Computed values

Cl dopant at the O site of amorphous Ga-Zn-O with cation ratio Ga:Zn = 1:1, E_F at CBM, vs. ½Cl2 and ½O2, original O-site coordination: 1 Ga (1.79 Å) + 2 Zn (1.90, 1.95 Å) | HISS (remark: a learned potential made the glass; not checked against measurements; one site in one model) | formation energy in charge state +1: 2.74 eV
disordered RuO2 adlayer on Ru(0001) with surface OH coverage of 3.8 per nm² (model of native RuOx on Ru), reaction OH* + BuPO3H2 → O2P(OH)Bu* + H2O (BuPO3H2 = butylphosphonic acid), in-plane cell area 1.57 nm², pressure of the gas 10 Pa | transition-state theory on rev-vdW-DF2//r²SCAN+rVV10 (remark: this method missed its lab check on sticking probabilities; a lower, reacted state exists; its electronic state is in doubt; no saddle was found; one patch of a glass that a learned potential made; the path is probably at a poor site; with estimated vibrations) | log10 of net reaction events per site per second at 150 °C, disregarding competing reactions: 2.8 | log10 of net reaction events per site per second at 250 °C, disregarding competing reactions: 4.2 | log10 of net reaction events per site per second at 350 °C, disregarding competing reactions: 4.0 | log10 of net reaction events per site per second at 450 °C, disregarding competing reactions: 3.7
low-cristobalite SiO2 (101) facet terminated by single silanols at 4.9/nm², C atom (in C3H7ClSi; bonded to 2 H and 2 C) of the adsorbed product of the step O-Si(nPr)Cl2* + H → O-Si(nPr)Cl* + HCl (earlier: Si(nPr)Cl3 binds at O-H and loses Cl as HCl), θ = 0.61 nm⁻² | HSE06 ΔSCF on r²SCAN+rVV10 geometries (remark: its lab check passed, but had no case like this; the product may have lower forms) | C 1s BE (vs. E_vac of the adsorbate-free surface, one-point calibration to experiment): 290.39 eV
the aqueous equilibrium [SnF2(H2O)] ⇌ [SnF2(OH)]⁻ + H⁺ | DLPNO-CCSD(T)/CBS//B3LYP-D4 plus ωB97M-V/SMD solvation with no outer waters and a literature proton hydration energy (remark: the same calculation in ωB97M-V/SMD missed its lab check; the method's mean absolute error on like measurements is 4.4 log units) | −log₁₀ K_a (T = 25 °C): 5.9
AlH2(CH3) adsorbed on θ-CuAl2(001) with Al termination | r²SCAN+rVV10//rev-vdW-DF2 (remark: the same calculation in rev-vdW-DF2 missed its lab check on binding energies) | G_ads (harmonic), 10 Pa, 200 °C: -0.83 eV | G_ads (harmonic), 10 Pa, 300 °C: -0.56 eV | G_ads (harmonic), 10 Pa, 400 °C: -0.30 eV
the reaction RuO(Cp)* → Ru(Cp)* + O* on Ru(10-11) | rev-vdW-DF2 | length of the breaking Ru-O bond in the transition state: 2.47 Å | imaginary frequency of the transition state (magnitude, rigid slab): 130 1/cm | total net Bader charge of the adsorbed species in the TS geometry: -0.59 e | zero-point vibrational energy correction to the forward reaction barrier: -0.02 eV
second transition state in the aqueous oxidation of the Si-Si bond of SiF3-SiH3 (a cluster model of silicon) by HO2⁻, 3 further explicit waters, etchant at 1 mol/L, multistep oxidation; at this point: 2 H transfers | B3LYP-D4/C-PCM | distance between the central Si and the leaving Si: 2.347 Å | absolute value of the imaginary frequency: 695 1/cm
diamond-cubic Ge [Fd-3m], Ta migration by the interstitial mechanism, path: the lowest for long-range travel, charge +1 | DFT (r2SCAN) (remark: this method missed its lab check) | migration energy E_m at ΔV/V_0 = -1.5% (hydrostatic): 1.176 eV | migration energy E_m at ΔV/V_0 = +1.5% (hydrostatic): 0.959 eV | minimum hopping barrier among orientations at ε_biaxial = -2% in the (001) plane: 1.214 eV | minimum hopping barrier among orientations at ε_biaxial = +2% in the (001) plane: 0.837 eV | migration energy at -1% strain under uniaxial stress along [110], most favorable orientation: 1.086 eV | migration energy at +1% strain under uniaxial stress along [110], most favorable orientation: 0.965 eV